According to PBE0-D3(BJ)//ωB97X-D3(BJ), gaseous Zr(NH2)2 (name: diamidozirconium) (remark: not checked against measurements) has an anion vertical detachment energy of 0.45 eV.

At the binary-encounter-Bethe (BEB) theory on Hartree-Fock orbitals with an ωB97M-V threshold level, gaseous Sn(NEtMe)4 (name: tetrakis(ethylmethylamido)tin) (remark: not checked against measurements) shows a total electron-impact ionization cross section at 8 eV of 0.105 Å², a total electron-impact ionization cross section at 10 eV of 0.769 Å², a total electron-impact ionization cross section at 12 eV of 1.98 Å², a total electron-impact ionization cross section at 15 eV of 5.32 Å², a total electron-impact ionization cross section at 20 eV of 14.6 Å² and a total electron-impact ionization cross section at 30 eV of 29.0 Å².

At the harmonic transition-state theory on r2SCAN+rVV10//rev-vdW-DF2 level, the reaction Al(N(CH3)2)3I* → Al(N(CH3)2)2I* + N(CH3)2* on Al-terminated γ-TiAl(110) (remark: the same calculation in rev-vdW-DF2 missed its lab check on barriers; the slab's lower magnetic state isn't used) shows a log10 of the forward rate constant in s⁻¹ (200 °C) of 7.0, a log10 of the forward rate constant in s⁻¹ (300 °C) of 8.1, a log10 of the forward rate constant in s⁻¹ (400 °C) of 8.8 and a log10 of the backward rate constant in s⁻¹ (300 °C, per site at unit coverages) of 1.5.

At the r2SCAN + SOC level, Cu3AsS4 in P-43m (r2SCAN structure) shows a mean Fermi velocity of 3.84 ×10⁵ m/s.

According to BEEF-vdW on rev-vdW-DF2 geometries, an ordered monolayer of the amine C18H39N (R-NH2 → RNH2*, R = octadecyl) on bare TiN(100) surface (surface density 3.2 molecules per nm², 2 in each cell) (remark: this kind of calculation missed its lab check; such changes were mostly too negative) has a change in work function on coating of -1.35 eV.

At the LDA on r2SCAN+rVV10 geometries level, a substrate-free ZrO$_{2}$ film with a thickness of 6 cation layers, cut parallel to the (001) plane of the polar Pca21 crystal (bulk polarization along c, 1×2 supercell, F⁻ bound to the positive termination and F in place of O on the negative one, 1 of each per 53 Å² cell) (remark: not checked against measurements; includes the effect of the field from its faces' net charge; rough, as the bare film leaves this phase) shows an energy change from the bare film (per pair of charges put on the faces, taking up HF and giving off H2O, negative if favorable) of -2.926 eV.

According to r2SCAN ΔSCF on r2SCAN+rVV10 geometries, a surface N atom (bonded to 3 Si; 2.8 Å below the surface's top heavy atom; one of 12 alike) of (0001) surface of β-Si$_{3}$N$_{4}$ with OH and NH coverages of 6.0 and 6.0 nm⁻² (remark: its lab check passed, but had no case like this; the surface is metastable, as it has a lower form) has a core-level N 1s binding energy (from the vacuum level, calibrated to one measured line) of 403.04 eV.

At the r2SCAN with semicore states level, a Ga atom (bonded to 4 O at 1.81 to 1.89 Å) in a-InGaZnO (In:Ga:Zn = 2:1:1) (non-defective cell, melt-quench realization 4) (remark: such values missed their lab check; a learned potential made the glass) shows a quadrupole coupling C_Q of ⁷¹Ga of 14.8 MHz.

At the r2SCAN+rVV10 level, one Ni atom on defect-free freestanding single-layer 1H-WS$_{2}$ (as adsorbed) (remark: this method missed its lab check) shows a distance from the sheet's mid-plane of 2.50 Å.

At the DFT-r2SCAN level, Si$_{\mathrm{i}}$ in B-ditantalum pentoxide in C2/c shows a Bader charge of the Si atom (defect charge +4) of 3.33 e.

According to r2SCAN + a Boltzmann size-effect model, YRu$_{2}$Si$_{2}$ in I4/mmm ((111) single crystal, transport along [1$\bar{1}$0], fully diffuse surface scattering (p = 0)) (remark: not checked against measurements; its bulk resistivity comes from a calculation that missed its lab check) has a square-wire resistivity at 295 K (5 nm wide) of 41.6 μΩ cm, a square-wire resistivity at 295 K (10 nm wide) of 30.5 μΩ cm and a square-wire resistivity at 295 K (20 nm wide) of 24.5 μΩ cm.

According to PBE0-D3(BJ), gaseous P(iBu)Cl2 has a P-C distance (centre to ligand) of 1.837 Å, a P-Cl distance (centre to ligand) of 2.061 Å, an intrinsic atomic orbital charge on the central P of 0.66 e and a Bader charge on the central P of 1.57 e.

At the rev-vdW-DF2 level, Ta(NH)Br(ads) → Ta(NH)(ads) + Br(ads) on ε-TaN(10$\bar{1}$1) (N termination) (remark: this method missed its lab check) shows an activation barrier from the adsorbed reactant of 0.47 eV.

At the optB88-vdW//rev-vdW-DF2 level, CH$_{3}$I on the (110) surface of molybdenum (remark: the same calculation in rev-vdW-DF2 missed its lab check) shows an adsorption energy (negative if bound) of -1.28 eV and a formation energy (against CH4(g), HI(g) and H2(g)) of -0.65 eV.

According to r2SCAN ΔSCF on r2SCAN+rVV10 geometries, an O atom (in C3H9AlNO; bonded to C and Al; accepting an H bond from O) of the adsorbed product of the step O-AlMe(OiPr)* + NH3 → O-Al(NH2)(OiPr)* + CH4 (earlier: AlMe2(OiPr) monomer binds at O-H and loses Me as CH4) on low-cristobalite SiO$_{2}$ (101) facet terminated by single silanols at 4.9/nm² (surface coverage 0.61 nm⁻²) (remark: its lab check passed, but had no case like this; the product may have lower forms) has a core-level O 1s binding energy (from the vacuum level of the adsorbate-free surface, calibrated to one measured line) of 536.91 eV, a core-level O 1s binding-energy shift (relative to the substrate's own line) of -1.06 eV, an initial-state part of the O 1s shift (relative to the substrate's own line) of -0.87 eV and a final-state (screening) part of the O 1s shift (relative to the substrate's own line) of -0.19 eV.

According to PBE0-D3(BJ)//ωB97X-D3(BJ), the gas-phase dissociative electron attachment e⁻ + RuCpEt → RuEt + Cp⁻ (remark: not checked against measurements; a species has a lower, rearranged form) has a thermochemical threshold energy at 0 K of 2.34 eV.

At the DFT-r2SCAN level, an In atom (neighbours O at 2.12, 2.15, 2.15 and 2.26 Å; H at 1.79 Å; nearest metal Ga at 3.08 Å; 1.79 Å from the defect) at an O vacancy holding one H (charge +1; as H on metal; the missing O was bonded to 4 In; nearest metals In at 2.0 Å, In at 2.3 Å, In at 2.6 Å, In at 2.6 Å and In at 3.5 Å) in a-InGaZnO (In:Ga:Zn = 4:1:1) (remark: not checked against measurements; a learned potential made the glass; without the cell's charged background, about 0.2 eV higher per unit of positive charge; with the core hole its sign may differ) shows an initial-state In 1s binding-energy shift (relative to its element's mean in the defect-free film) of 0.27 eV and an initial-state In 1s binding-energy shift (relative to the same atom without the defect) of 0.41 eV.

According to rev-vdW-DF2, HfCp2Cl2 adsorbed on bare Co(0001) (associative (non-dissociative) adsorption at 1.19 nm⁻²) (remark: the same calculation in r2SCAN+rVV10 missed its lab check) has an adsorption energy (negative if bound) of -1.26 eV.

At the HSE06 + one-dimensional multiphonon theory level, V$_{\mathrm{O}}$ in beta-gallium sesquioxide in C2/m (O site surrounded by 4 Ga atoms averaging 2.01 Å away, m$_{tot}$(q = +2) = 0 μB, m$_{tot}$(q = +1) = 1 μB, q = +1 not in its ground-state configuration) (remark: one charge is never the lowest (negative U); from an extrapolated curve; near or past the s-wave limit, so it only shows fast capture; such values missed their lab check badly, and real capture can be far faster) shows a direct multiphonon capture cross-section at 300 K (electron capture at charge +2) of 3.4e-13 cm², a direct multiphonon capture cross-section at 150 K (electron capture at charge +2) of 1.9e-13 cm², a direct multiphonon capture cross-section at 450 K (electron capture at charge +2) of 4.4e-13 cm², a direct multiphonon capture coefficient at 300 K (electron capture at charge +2) of 7.6e-06 cm³/s and an activation energy of the capture cross-section near 300 K (electron capture at charge +2) of 0.02 eV.

According to r2SCAN+rVV10//rev-vdW-DF2, the dissociation of adsorbed SiClN(CH$_{3}$)$_{2}$ to adsorbed N(CH$_{3}$)$_{2}$ and SiCl on Si-terminated TiSi(210) (lattice constants b < c < a) (remark: the same calculation in rev-vdW-DF2 missed its lab check; the saddle has no imaginary mode on a rigid slab) has an activation barrier from the adsorbed reactant of 1.18 eV.

At the rev-vdW-DF2 level, Si$_{2}$H$_{6}$ adsorbed on Si-precovered Ir(111) with 7.8 Si atoms per nm² (periodic surface cell of 1.03 square nanometres) shows a net Bader charge on the adsorbate of -0.04 e, a work function change on adsorption of -0.07 eV and a highest harmonic wavenumber of the adsorbate of 2154 cm-1.

At the RPBE//r2SCAN+rVV10 level, the etch step *AlF2 + HF(g) → *AlF2-F + H (on 1 O) (HF splitting its H-F bond) on fluorinated α-Al2O3(0001), with 5.1 terminal F and 5.1 bridging F per nm² (lateral cell size: 1.37 nm²) (remark: not checked against measurements; a higher saddle may lie on the way; other bonds change too; the product isn't quite the equation's) shows a reverse barrier of 0.25 eV.

According to r2SCAN molecular dynamics, one impact of a neutral 42 eV Ar atom on (0001) graphite surface (incident along the normal, on a line that passes 0.70 Å from C at the top and 0.72 Å from C at the top, slab at 0 K) (remark: not checked against measurements; one trajectory, not a mean) has a kinetic energy of the reflected Ar of 6.87 eV, a share of its energy that the reflected Ar keeps of 16.4 %, an exit angle of the reflected Ar (from the normal) of 5 degrees and a scattering angle of the reflected Ar (from its incident direction) of 175 degrees.

At the ωB97M-V//ωB97X-D3(BJ) level, the bimolecular gas-phase exchange Al(CH$_{3}$)$_{2}$Cl + SiH$_{2}$Cl$_{2}$ → Al(CH$_{3}$)Cl$_{2}$ + SiH$_{2}$ClCH$_{3}$ (remark: not checked against measurements) shows an activation enthalpy at 298 K (from separated reactants, singlet path) of 70.8 kJ/mol.

According to HSE06 on r2SCAN geometries, an In atom (bonded to 5 O at 2.07 to 2.18 Å) in amorphous In-Ga-O with In:Ga = 1:2 (non-defective cell, melt-quench realization 1) (remark: such values missed their lab check, which had only other elements; a learned potential made the glass) has a quadrupole coupling C_Q of ¹¹⁵In of -257 MHz.

At the DFT-HSE06 level, O_N in freestanding 1L ZrNCl (β phase) (remark: such sites, shapes and spins missed their lab check) shows a net spin moment (charge +1) of 0.0 μB, a distance from the O atom to its nearest neighbour, Zr (charge +1) of 2.17 Å and a Bader charge of the O atom (charge +1) of -1.39 e.

According to RPBE on r2SCAN+rVV10 geometries, one Mo atom adsorbed on 6% biaxially tensile-strained free-standing pristine monolayer 1H-WSe$_{2}$ (remark: the same calculation in r2SCAN+rVV10 missed its lab check) has a binding energy (at its deepest site, against the free atom, positive if bound) of 3.44 eV.

At the r2SCAN-D4//ωB97X-D3(BJ) level, the gas-phase dissociation Si(NEtMe)(OMe)3 → Si(NEtMe)(OMe)2 + OCH3 (remark: not checked against measurements) shows a bond dissociation energy at 0 K of 4.88 eV.

According to transition-state theory on rev-vdW-DF2//r2SCAN+rVV10, the reaction Ru(C6H6)(chd) → Ru(chd)* + C6H6* (Ru(C6H6)(chd) = (benzene)(1,3-cyclohexadiene)ruthenium) at a full inhibitor layer of bis(dimethylamino)dimethylsilane (bound by SiMe2(NMe2)2 → SiC6H17N2* + ½ H2; 1.9 per nm²) on pristine Ru(0001) (supercell area 1.57 nm², p$_{gas}$ = 10 Pa) (remark: not checked against measurements; a higher saddle may lie on the way; an unconfirmed saddle; the inhibitors move aside, over an unknown barrier; the product can fall back, so it assumes a further step that takes 1 s; with estimated vibrations) has a log10 of the net rate per site in s⁻¹, ignoring competing reactions (150 °C) of -8.3, a log10 of the net rate per site in s⁻¹, ignoring competing reactions (250 °C) of -8.0 and a log10 of the net rate per site in s⁻¹, ignoring competing reactions (350 °C) of -9.0.

According to DFT-r2SCAN, the Cu vacancy at the (111) coherent twin boundary in copper in Fm$\bar{3}$m (remark: not checked against measurements) has a segregation energy (on the site nearest the fault plane, negative if bound) of 0.003 eV.

According to r2SCAN with semicore states, a Ga atom (bonded to 4 O at 1.83 to 1.87 Å) in a-InGaZnO (In:Ga:Zn = 2:2:1) (non-defective cell, melt-quench realization 6) (remark: such values missed their lab check; a learned potential made the glass) has a quadrupole coupling C_Q of ⁷¹Ga of 16.1 MHz.

According to DFT (LDA), wurtzite AlN with Ca on 12.5% of the cation sites and Zr on 12.5% of the cation sites (stress-free, one quasi-random Al36Ca6Zr6N48 cell) (remark: the same calculation in r2SCAN+rVV10 missed its lab check) has an electromechanical coupling kt² of 16.5 %.